DFT results

Bis(acetylacetonato)dicarbonylruthenium adsorbed on a full inhibitor layer of butanethiol (bound by BuSH → C4H9S* + ½ H2; 5.6 per nm²) on bare (100) face of TiN (1.78 nm² surface unit cell) was studied in transition-state theory on optB88-vdW//r2SCAN+rVV10 (remark: not checked against measurements; the reference layer relaxed to a lower form; with estimated vibrations), where its log10(k_des/s⁻¹) for molecular desorption at 150 °C equals 12.3.